Simulation summary

Within r2SCAN, Ba2Cu3RhSb4 in P-4m2 is found to have a hyperbolic bandwidth of 0.00 eV and an absorptive part ε2 of the interband dielectric function averaged from 800 to 2500 nm of 31. Within r2SCAN+rVV10, AuSb5 in C2/m is found to have a C46 of -0.6 GPa. AcIMgO6 in P312 was studied in r2SCAN + SOC, where its valence-band spin splitting equals 110 meV and its spin splitting ΔCB equals 0.00 meV. BiO6Sr2Ta in C2/m was studied in r2SCAN, where its slope of Eg versus pressure equals -26.0 meV/GPa, its computed dE_g/d ln V equals 3.58 eV, its computed direct-gap volume deformation potential aV equals 3.74 eV and its incompressibility K equals 138 GPa. AlCo5 in P-62m was studied in r2SCAN, where its Co–Al nearest-neighbor distance equals 2.50 Å and its Co–Co nearest-neighbor distance equals 2.50 Å. Within r2SCAN, CuLi7Si2 in Pnma is found to have a product of resistivity and electron mean free path along the least favourable axis of 83.9 ×10⁻¹⁶ Ω m². AlSc4Zn3 in R-3m was studied in r2SCAN, where its ΔEf equals -0.4 eV atom⁻¹. Within r2SCAN shifted to the HSE06 gap, AgS4SiY in P2_1/m is found to have a nb(589 nm) of 2.42, a RI at 589 nm (39° from the c axis) of 2.43 and a refractive index at 589 nm in a direction 33° from the a axis of 2.54. Within r2SCAN, TiAu6Al in C2/m is found to have an Au–Al nearest-neighbor distance of 2.70 Å and a Ti–Au nearest-neighbor distance of 2.77 Å. Ir2Mg2Zn3 in C2/m was studied in r2SCAN, where its reflectance dip wavelength equals 670 nm and its reflectance at the dip minimum equals 50 %. Tl2Cd2(SO4)3 in P212121 was studied in r2SCAN, where its sulfur 3p occupation number per atom equals 1.2, its VBM-referenced center of mass of the occupied S 3p partial DOS equals -6.04 eV, its oxygen 2p occupation number per atom equals 4.9 and its VBM-referenced center of mass of the occupied O 2p partial DOS equals -2.80 eV. Within r2SCAN, LaNp2O9Rb3 in P-3m1 is found to have a Np–O nearest-neighbor distance of 2.01 Å, a La–O nearest-neighbor distance of 2.40 Å and a Rb–O nearest-neighbor distance of 3.06 Å. C7H14N4O3 in P-1 was studied in r2SCAN+rVV10, where its me* (DOS) equals 3.4 m₀, its conduction-band effective DOS at room temperature equals 1.6e+20 cm^-3, its E_CB2 − E_CB1 equals 0.26 eV, its hole effective mass equals 9.2 m₀, its hole density-of-states effective mass equals 10 m₀ and its effective valence band density of states (300 K) equals 8.4e+20 cm^-3. Ca2Pt5Ga4 in Fmmm was studied in r2SCAN, where its average Bader volume per Ca atom equals 14.1 Å³, its average Bader volume per Pt atom equals 24.0 Å³ and its average Bader volume per Ga atom equals 14.6 Å³. IrO5V in C2/c was studied in r2SCAN, where its iridium 5d occupation number per atom equals 6.2, its centre of gravity of the occupied Ir 5d states with respect to the Fermi energy equals -4.68 eV, its vanadium 3d occupation number per atom equals 3.0, its centre of gravity of the occupied V 3d states with respect to the Fermi energy equals -4.13 eV, its oxygen 2p occupation number per atom equals 4.8 and its centre of gravity of the occupied O 2p states with respect to the Fermi energy equals -3.80 eV. Within r2SCAN+U, MgMnO6SiZn in Cmce is found to have an average partial charge on magnesium by Bader partitioning of 1.75 e, an average partial charge on zinc by Bader partitioning of 1.34 e, an average partial charge on manganese by Bader partitioning of 1.98 e, an average partial charge on silicon by Bader partitioning of 3.31 e and an average partial charge on oxygen by Bader partitioning of -1.40 e. Within r2SCAN, ordered LaCoSn0.5Si0.5 in P4mm is found to have a ħω_p (intraband, unscreened) of 2.56 eV, a minimum unscreened ħω_p over polarizations of 1.44 eV, an energy of the lowest-lying plasmon of 13.67 eV, a solar-weighted absorptance of an optically thick sample of 53 %, a VLT (10 nm film) of 31 % and a hyperbolic bandwidth of 0.00 eV. Within r2SCAN shifted to the HSE06 gap, O2PdRb2 in Immm is found to have a photon energy hν at the 1 per micron onset of direct absorption of 3.95 eV, a computed absorption onset relative to the band gap of 0.94 eV, a photon energy hν at the 10 per micron onset of direct absorption of 4.04 eV, an absorption coefficient at 589 nm from direct transitions of 0.00 per μm and a η_max of an ideal 0.5 μm thick solar cell (direct transitions only) of 0.4 %. CoNi7 in Fm-3m was studied in r2SCAN, where its average partial charge on cobalt by Bader partitioning equals 0.21 e and its average partial charge on nickel by Bader partitioning equals -0.03 e. Cl5H4K in I4_1/a was studied in r2SCAN, where its V/N equals 25 Å³/atom. Within r2SCAN, Ge2LaNi4 in I4/mcm is found to have a product of resistivity and electron mean free path along the least favourable axis of 19.4 ×10⁻¹⁶ Ω m². Ag4Se5Sn2 in R-3m was studied in r2SCAN+rVV10, where its optical absorption per unit volume of a small spherical particle in water between 400 and 700 nm equals 12 μm²/μm³ and its optical absorption per unit volume of a small spherical particle in water between 700 and 1350 nm equals 8.2 μm²/μm³. Within r2SCAN, C3N4OTi8 in R-3m is found to have a Vzz(C) of -0.17 ×10²¹ V/m², a ηQ(C) of 0.52, a Vzz(O) of 0.46 ×10²¹ V/m², a ηQ(O) of 0.00, an O quadrupolar coupling constant CQ (absolute value) of 0.285 MHz and a highest O NQR frequency of 0.086 MHz. Pd8Al2Te in C2/m was studied in r2SCAN, where its plasma frequency equals 4.56 eV, its r.m.s. Fermi speed equals 5.43 ×10⁵ m/s, its ρ·λ equals 13.7 ×10⁻¹⁶ Ω m², its plasma frequency along the direction where it is lowest equals 3.69 eV, its ħω_p (max) equals 5.01 eV and its ρλ product along the best axis equals 11.8 ×10⁻¹⁶ Ω m².